{"formula": "Rb2K2BeP2", "sg": "R-3m", "xc": "HSEsol", "calculated smallest direct band-gap energy E_g,dir [eV]": 1.74, "crystal density [g/cm3]": 2.29, "energy relative to the most stable decomposition products [meV per atom]": 0}
{"formula": "ScTiO2(AsO4)", "sg": "Pna21", "xc": "r2SCAN meta-GGA", "crystal density [g/cm3]": 4.00, "energy relative to the most stable decomposition products [meV per atom]": 98, "cohesive energy of the solid [eV atom⁻¹]": 5.84}
{"formula": "MgNi3", "sg": "Pm-3m", "case": "double counting: fixed, kelvin: 600", "xc": "PBEsol+DMFT at 600 K with a fixed double counting", "spectral weight on magnetic ions normalised to the total at the poorer edge of the DMFT energy gap, assigned 0 if there is no gap or a broad band sets it [%]": 0.0}
{"formula": "NaFe2O2N", "sg": "Cm", "xc": "r2SCAN meta-GGA", "E_f [eV atom⁻¹]": -1.2}
{"formula": "SrHfTeO6", "sg": "P312", "xc": "r2SCAN meta-GGA", "E_f [eV atom⁻¹]": -2.6}
{"formula": "SrSiO3", "sg": "P21", "xc": "GGA-PBE", "E_f [eV atom⁻¹]": -3.0, "measured": "SrSiO3 (C2/c): formation enthalpy = -1633.9 kJ/mol (298 K)"}
{"formula": "Sr2Ir3Cu7", "sg": "P6/mmm", "xc": "r2SCAN meta-GGA", "remark": "the magnetic order is undecided", "maximum atomic magnetic moment μ_max [Bohr magnetons]": 0.47, "spontaneous magnetization [T]": 0.00, "modulus of the electron spin polarization P(E_F) [%]": 0.0, "energy advantage of parallel spin alignment over the best alternative arrangement [meV per magnetic atom]": -0.9}
{"formula": "BiSb", "sg": "Pnma", "xc": "r²SCAN+D4", "crystal density [g/cm3]": 8.29, "energy relative to the most stable decomposition products [meV per atom]": 35, "total density of states (TDOS) at E_F [per eV per atom]": 0.03, "measured": "BiSb (R-3m): density = 8.392 g/cm³ (284.15 K, specific gravity of Bi-Sb alloy)"}
{"formula": "Sr5Mn3As2F10", "sg": "Cm", "xc": "r²SCAN+U", "energy relative to the most stable decomposition products [meV per atom]": -8}
{"formula": "quartz-type BAsO4", "sg": "P3121", "xc": "GGA-PBE", "crystal density [g/cm3]": 3.83, "energy relative to the most stable decomposition products [meV per atom]": 48, "cohesive energy of the solid [eV atom⁻¹]": 5.24, "measured": "density = 4.004 g/cm³ (high-pressure trigonal, quartz type, calculated from X-ray cell)"}
{"formula": "Rb2AsTe2", "sg": "P-1", "xc": "r²SCAN+rVV10", "cell volume per atom [Å^3/atom]": 43}
{"formula": "GeSb4Te4", "sg": "P-3m1", "xc": "GGA-PBE", "net magnetic moment μ [μ_B/atom]": 0.0}
{"formula": "BiMg2AlO6", "sg": "R3", "xc": "r2SCAN meta-GGA", "shear modulus G [GPa]": 99, "Young's modulus [GPa]": 249}
{"formula": "BaMg2As2", "sg": "I4/mmm", "case": "temperature: 300", "xc": "Boltzmann equation in PET-MAD, on a structure that the potential relaxed and DFT didn't", "relative coherence contribution to the lattice thermal conductivity at 300 K (BTE, machine-learned potential) [%]": 3, "relative contribution of four-phonon processes to the scattering of heat-carrying modes at 300 K, from the Boltzmann transport equation with a machine-learned potential [%]": 13, "MLIP-BTE mean free path Λ_50 at 50% thermal conductivity accumulation at 300 K [nm]": 5.3}
{"formula": "Ag6Si2O7", "sg": "P2/c", "xc": "r2SCAN meta-GGA", "net magnetic moment μ [μ_B/atom]": 0.0}
{"formula": "Na6MnTe4", "sg": "P63mc", "xc": "r2SCAN meta-GGA", "crystal density [g/cm3]": 3.47, "energy relative to the most stable decomposition products [meV per atom]": 7, "cohesive energy of the solid [eV atom⁻¹]": 2.75}
{"formula": "LiAgFeF6", "sg": "P42nm", "xc": "r²SCANh", "calculated smallest direct band-gap energy E_g,dir [eV]": 1.75, "crystal density [g/cm3]": 4.39}
{"formula": "GdYN2", "sg": "R-3m", "xc": "GGA-PBE", "E_f [eV atom⁻¹]": -1.6}
{"formula": "Na3Ba2V2Se8", "sg": "P-4", "xc": "r2SCAN meta-GGA", "maximum atomic magnetic moment μ_max [Bohr magnetons]": 0.93, "spontaneous magnetization [T]": 0.00, "energy advantage of parallel spin alignment over the best alternative arrangement [meV per magnetic atom]": -1}
{"formula": "Cr4Si3F24", "sg": "R-3", "xc": "r²SCAN+U+rVV10", "cell volume per atom [Å^3/atom]": 11}
{"formula": "Ta2Ni9Zn", "sg": "I4/mmm", "xc": "r2SCAN meta-GGA", "crystal density [g/cm3]": 11.36, "energy relative to the most stable decomposition products [meV per atom]": -3, "cohesive energy of the solid [eV atom⁻¹]": 5.23, "total density of states (TDOS) at E_F [per eV per atom]": 0.49}
{"formula": "MnCl2", "sg": "Pbcn", "xc": "r²SCAN+U+rVV10", "maximum atomic magnetic moment μ_max [Bohr magnetons]": 4.47, "spontaneous magnetization [T]": 0.00, "energy advantage of parallel spin alignment over the best alternative arrangement [meV per magnetic atom]": -34}
{"formula": "K3CrSe4", "sg": "Fmm2", "xc": "r2SCAN meta-GGA", "E_f [eV atom⁻¹]": -1.0}
{"formula": "UNb2B4", "sg": "Immm", "xc": "r2SCAN meta-GGA", "maximum atomic magnetic moment μ_max [Bohr magnetons]": 1.25, "spontaneous magnetization [T]": 0.00, "modulus of the electron spin polarization P(E_F) [%]": 0.0, "energy advantage of parallel spin alignment over the best alternative arrangement [meV per magnetic atom]": -52}